DFT results

When the reaction O-Sb(OEt)2* + H2O + H2O → O-Sb(OH)(OEt)* + EtOH + H2O (co-reactant's ligand exchange; following O-H* + Sb(OEt)3 → O-Sb(OEt)2* + EtOH; the grafted Sb is bonded to one O of the surface) on α-cristobalite SiO2(101) with 4.9 single Si-OH groups per nm² (1.63 nm² surface cell) is calculated with ωB97M-V//r2SCAN+rVV10 (remark: not checked against measurements), the pre-reaction co-adsorption energy of both molecules, negative for binding is -1.24 eV, the energy of reaction between isolated reactants and isolated products is 0.28 eV, the best-site reaction energy including product desorption, from separated reactants to separated products (best of the sites found) is 0.15 eV, the E(adsorbed products) − E(separated reactants), before desorption is -0.52 eV and the desorption energy E_des of both volatile products is 0.80 eV.